DFT results

| Compound | System | Theory | Remark | C_Q(¹⁷O) [MHz] |
|---|---|---|---|---|
| amorphous InGaZnO4 | O atom (bonded to 2 Ga and 1 Zn at 1.81 to 1.94 Å), defect-free, quenched sample 7 | LAK on r2SCAN geometries | such values missed their lab check; a learned potential made the glass | 4.33 |